First-principles data

| formula | symmetry | case | method | remark | E_f [eV] |
|---|---|---|---|---|---|
| Ga4In3AsSb6 | Cm, no. 8 | Vac_Sb^0 defect (site 4 of 6), 42-site supercell, all Δμ = 0 relative to the elemental phases | SCAN+rVV10 | doubtful: it includes the strain energy of another functional's geometry | 2.9 |
| Ga2Ru2YB | P4/mmm, no. 123 | Vac_Ga^0 defect, 24-site supercell, all Δμ = 0 relative to the elemental phases | hybrid DFT (HSE06) | doubtful: it includes the strain energy of another functional's geometry | 2.9 |
| BiSbTe | Pnma, no. 62 | Vac_Sb^0 defect, 24-site supercell, all Δμ = 0 relative to the elemental phases | DFT (PBEsol) | - | 1.1 |
| TaGaO4 | Pnc2, no. 30 | Ta_Ga^0 defect, 24-site supercell, all Δμ = 0 relative to the elemental phases | GAM | doubtful: it includes the strain energy of another functional's geometry | 1.0 |